{"formula": "a single Bi adatom on Si(100)-(2×1), with one H on each dimer atom", "xc": "r2SCAN+rVV10", "shortest interatomic distance to Si at the equilibrium adsorption site (lowest in energy) [angstrom]": 2.66, "height above the topmost atom of the clean surface at the most stable adsorption site [angstrom]": 0.58, "QTAIM (Bader) charge at the minimum-energy site [e]": 0.04, "absolute value of the Hirshfeld-projected spin moment on the adatom, most stable site [μ_B]": 0.78}